First-principles data

At the rev-vdW-DF2 level, an antiparallel bilayer of GaSe-type AlSe on GaSe in AbbA CbbC stacking (stacking listed bottom to top, anions in uppercase, layers strained to a common in-plane lattice constant) (remark: not checked against measurements) shows a valence band maximum relative to the vacuum above of -5.684 eV and a conduction band minimum relative to the vacuum above of -4.123 eV. At the DFT-PBEsol level, ML NbOI2 (NbOI2 structure) (strain of +4% along the metal-oxygen chains, halogen-bridged lattice constant held, relaxed from polar initial positions) (remark: not checked against measurements) shows a valence band maximum relative to the vacuum above of -5.250 eV and a conduction band minimum relative to the vacuum above of -4.173 eV. According to DFT (LDA), a bilayer van der Waals heterostructure of CdCl2 on SnSe2 in the antiparallel AbC BaC configuration (stacking listed bottom to top, anions in uppercase, layers strained to a common in-plane lattice constant) (remark: not checked against measurements) has a valence band maximum relative to the vacuum above of -6.000 eV and a conduction band minimum relative to the vacuum above of -5.338 eV. At the rev-vdW-DF2 level, a bilayer of GaSe-type GaInS2 (S-In-Ga-S from the bottom) on GaSe in AbbA CaaC stacking (sites lettered from the bottom, anions in capitals, strained to a common lattice) (remark: not checked against measurements) shows a valence band maximum relative to the vacuum above of -5.649 eV and a conduction band minimum relative to the vacuum above of -4.604 eV. At the rev-vdW-DF2 with spin-orbit coupling level, a parallel bilayer of GaSe-type InS in AbbA BccB stacking (bottom-up stacking notation, uppercase anions) (remark: not checked against measurements) shows a valence band maximum relative to the vacuum above (at 0.19 of the way from Γ to K) of -6.297 eV, a share of the valence band maximum on layer 1 from the bottom of 52 %, a share of the valence band maximum on layer 2 from the bottom of 48 %, a conduction band minimum relative to the vacuum above (at Γ) of -5.012 eV, a share of the conduction band minimum on layer 1 from the bottom of 48 % and a share of the conduction band minimum on layer 2 from the bottom of 52 %. At the rev-vdW-DF2 level, bilayer In2S3 in the α-In2Se3 structure with oppositely polarized layers (octahedral sides inward, AbBcA BaCcB stacking) (+2% equibiaxial strain, bottom-up stacking notation, uppercase anions) (remark: not checked against measurements) shows a valence band maximum relative to the vacuum above of -5.601 eV and a conduction band minimum relative to the vacuum above of -4.946 eV. According to rev-vdW-DF2 with spin-orbit coupling, a bilayer of PtSSe (S-Pt-Se from the bottom) on GaS in AbbA BcA stacking (sites lettered from the bottom, anions in capitals, strained to a common lattice) (remark: not checked against measurements) has a valence band maximum relative to the vacuum above (at 0.25 of the way from Γ to K) of -5.366 eV, a share of the valence band maximum on layer 1 from the bottom of 32 %, a share of the valence band maximum on layer 2 from the bottom of 68 %, a conduction band minimum relative to the vacuum above (at 0.46 of the way from Γ to M) of -4.310 eV, a share of the conduction band minimum on layer 1 from the bottom of 5 % and a share of the conduction band minimum on layer 2 from the bottom of 95 %. According to DFT (LDA), a 5-layer stack of InSe in AbbA BccB CaaC BccB AbbA stacking (bottom-up stacking notation, uppercase anions) (remark: not checked against measurements) has a valence band maximum relative to the vacuum above of -5.482 eV and a conduction band minimum relative to the vacuum above of -4.900 eV. According to rev-vdW-DF2, an antiparallel bilayer of H-WTe2 on HfS2 in AbC BaB stacking (sites lettered from the bottom, anions in capitals, strained to a common lattice) (remark: not checked against measurements; rough, as the gap is nearly or fully closed) has a valence band maximum relative to the vacuum above of -4.952 eV and a conduction band minimum relative to the vacuum above of -4.997 eV. At the optB86b-vdW level, a bilayer of ZrSSe (S-Zr-Se from the bottom) in AbC BcA stacking (bottom-up stacking notation, uppercase anions) (remark: not checked against measurements) shows a valence band maximum relative to the vacuum above of -5.961 eV and a conduction band minimum relative to the vacuum above of -5.480 eV. According to rev-vdW-DF2, AbC/BcA-stacked SnSSe over SnSe2 (S, Sn and Se planes from the bottom up) (stacking listed bottom to top, anions in uppercase, layers strained to a common in-plane lattice constant) (remark: not checked against measurements) has a valence band maximum relative to the vacuum above of -5.791 eV and a conduction band minimum relative to the vacuum above of -5.519 eV. At the rev-vdW-DF2 with spin-orbit coupling level, a CdI2-type ZnBr2 layer stacked antiparallel on SnS2 in the AbC BaC configuration (stacking listed bottom to top, anions in uppercase, layers strained to a common in-plane lattice constant) (remark: not checked against measurements) shows a valence band maximum relative to the vacuum above (at 0.28 of the way from Γ to M) of -6.871 eV, a share of the valence band maximum on layer 1 from the bottom of 93 %, a share of the valence band maximum on layer 2 from the bottom of 7 %, a conduction band minimum relative to the vacuum above (at M) of -5.390 eV, a share of the conduction band minimum on layer 1 from the bottom of 98 % and a share of the conduction band minimum on layer 2 from the bottom of 2 %. According to r²SCAN+rVV10, a 4-layer stack of GaS in AbbA BaaB AbbA BaaB stacking (sites lettered from the bottom, anions in capitals) (remark: not checked against measurements) has a valence band maximum relative to the vacuum above (at 0.07 of the way from Γ to K) of -5.978 eV, a share of the valence band maximum on layer 1 from the bottom of 13 %, a share of the valence band maximum on layer 2 from the bottom of 37 %, a share of the valence band maximum on layer 3 from the bottom of 37 %, a share of the valence band maximum on layer 4 from the bottom of 13 % and a conduction band minimum relative to the vacuum above (at M) of -3.914 eV. At the HSE06 on r²SCAN+rVV10 geometries level, an antiparallel bilayer of H-WTe2 in AbA CbC stacking (bottom-up stacking notation, uppercase anions) (remark: not checked against measurements) shows a valence band maximum relative to the vacuum above (at K) of -4.997 eV, a share of the valence band maximum on layer 1 from the bottom of 50 %, a share of the valence band maximum on layer 2 from the bottom of 50 %, a conduction band minimum relative to the vacuum above (at K) of -3.531 eV, a share of the conduction band minimum on layer 1 from the bottom of 50 % and a share of the conduction band minimum on layer 2 from the bottom of 50 %. At the rev-vdW-DF2 level, a bilayer of BiTeI (Te-Bi-I from the bottom) in AbC BcA stacking (bottom-up stacking notation, uppercase anions) (remark: not checked against measurements) shows a valence band maximum relative to the vacuum above of -6.070 eV and a conduction band minimum relative to the vacuum above of -4.874 eV. At the optB86b-vdW level, single-layer PtSe2 stacked on polar single-layer CuBiP2S6 (√3×√3 supercell stacked on 1×1 with a 30° rotation, lattice mismatch taken up by the polar layer, whose dipole points towards the PtSe2 on its side with Cu) (remark: not checked against measurements) shows a valence band maximum relative to the vacuum above of -5.666 eV and a conduction band minimum relative to the vacuum above of -4.487 eV. According to rev-vdW-DF2 with spin-orbit coupling, the AbA–BcB stacking of bilayer WSSe with its S-W-Se sheets in S-to-S contact (+4% equibiaxial strain, bottom-up stacking notation, uppercase anions) (remark: not checked against measurements) has a valence band maximum relative to the vacuum above (at Γ) of -4.643 eV, a share of the valence band maximum on layer 1 from the bottom of 45 %, a share of the valence band maximum on layer 2 from the bottom of 55 %, a conduction band minimum relative to the vacuum above (at K) of -4.292 eV, a share of the conduction band minimum on layer 1 from the bottom of 98 % and a share of the conduction band minimum on layer 2 from the bottom of 2 %. At the DFT (LDA) level, a bilayer of MoSiGeN4 (N-Si-N-Mo-N-Ge-N from the bottom) in AbBcBbA BaAcAaB stacking (bottom-up stacking notation, uppercase anions) (remark: not checked against measurements) shows a valence band maximum relative to the vacuum above of -5.894 eV and a conduction band minimum relative to the vacuum above of -5.169 eV.